First-principles data

Within r2SCAN+rVV10, the reaction Hf(dmae)3* + F* → Hf vacancy + HfF(dmae)3(g) (dmae = 2-dimethylaminoethoxide) at a top Hf atom (originally bonded to 6 F; already out on the surface, 6.3 Å from its lattice site) on F-covered monoclinic HfO2(-111), 18.3 F atoms/nm² (in a rebuilt form of the surface, 1.31 nm² cell) (remark: not checked against measurements; crowded by its periodic images; the surface has many rebuilt forms, and lower ones may exist; the surface is metastable, as it has a lower form) is found to have a ΔE_des of the etch product of 3.87 eV.